Computed values

Calculations on antipolar orthorhombic (Pbca) Hf0.5Zr0.5O2 (clamped to the polar phase's (011) plane at 0% biaxial strain, in its own lowest orientation, one quasi-random Hf16Zr16O64 cell) with r2SCAN+rVV10 (remark: not checked against measurements) yield a relative energy with respect to the ferroelectric Pca2_1 film of -16.3 meV per formula unit. With transition-state theory on r2SCAN+rVV10, we obtain for an isolated Ge adatom on Ag(111) (remark: this method missed its lab check on barriers; the prefactor is assumed, and may be tenfold off) a surface exchange rate per path for the adatom at 25 °C of 0.32 s⁻¹, a surface exchange rate per path for the adatom at 100 °C of 120 s⁻¹, a surface exchange rate per path for the adatom at 250 °C of 99000 s⁻¹ and a surface exchange rate per path for the adatom at 400 °C of 4.2e+06 s⁻¹. With CCSD(T)//ωB97X-D3(BJ), we obtain for the gas-phase dissociative ionization e⁻ + AlMe2(dmp) → AlMe(dmp)⁺ + CH3 + 2 e⁻ (dmp: 3-dimethylaminopropyl) (remark: not checked against measurements) a reaction threshold energy from thermochemistry at 0 K of 8.37 eV. Calculations on acid hydrolysis of the Si–N bond in the silicon nitride cluster model Si(NH2)3-NH2 by H3O⁺ in aqueous solution (no extra explicit H2O, [etchant] = 1 M, associative mechanism) with DLPNO-CCSD(T)/CBS//B3LYP-D4 plus ωB97M-V/SMD solvation (remark: this method missed its lab check; with so few waters the separated reactants lie too high, so the etchant seems too reactive) yield a free energy of the pre-reaction complex with respect to the isolated reactants at 25 °C of -93.8 kJ/mol, a Gibbs free energy of the first transition state (Si-O bond formation and H transfer) relative to the separated reactants at 25 °C of -27.3 kJ/mol, a relative Gibbs energy of the intermediate adduct (25 °C, separated reactants taken as zero) of -161.3 kJ/mol, a Gibbs free energy of TS2 (Si–N bond cleavage) relative to the separated reactants at 25 °C of -119.9 kJ/mol and a product-complex free energy at 25 °C, referenced to the free reactants of -145.3 kJ/mol.